compound & symmetry & method & reflectance (450 nm) [%] & reflectance (550 nm) [%] & reflectance (633 nm) [%] & reflectance (650 nm) [%] \\
\hline
B$_{3}$IrU & P6$_{3}$/mmc, #194 & DFT-r2SCAN & 49 & 51 & 51 & 52 \\